Ti at the fcc Ir Σ7 (321)[-111] symmetric tilt GB, solute replacing Ir at 2.0 Å from the GB plane, coverage of 1 atom per 0.83 nm² | DFT (r2SCAN) (remark: this method missed its lab check) | solute segregation energy, referenced to a substitutional site in bulk Ir (negative values favour segregation) -0.03 eV
Ir(111)/Ru(0001) (coherent interface, interfacial solute: Cl), 0.77 nm² of interface per solute atom, supercell with 1:1 surface cells, rotation angle 0°, in-plane strains in Ru of 0.5% and 0.5% | DFT-PBEsol (remark: not checked against measurements; an idealized interface, with no sites tried inside the Ru) | minimum segregation energy over all sites, relative to a substitutional site in bulk Ir (negative if bound) -0.67 eV
O at the coincidence interface of Ir(111) with O-terminated α-quartz SiO2(0001), solute replacing the most open Ir atom, one per 0.83 nm², 13:4 surface-cell coincidence, 13.9° rotation, strain on SiO2 -0.4% and -0.4% | DFT (r2SCAN) (remark: not checked against measurements; an idealized interface, with no sites tried inside the SiO2; the partner has distorted; the solute relaxes over 1 Å off that site) | solute segregation energy, referenced to a substitutional site in bulk Ir (negative values favour segregation) -2.27 eV
Co segregant at the Ti-terminated Ir(111)/TiN(111) coincidence interface, solute coverage 1 atom per 1.02 nm², 16:13 coincidence cell, 13.9° rotation, TiN strained 0.8% and 0.8% | DFT-PBEsol (remark: not checked against measurements; an idealized interface, with no sites tried inside the TiN) | minimum segregation energy over all sites, relative to a substitutional site in bulk Ir (negative if bound) -0.15 eV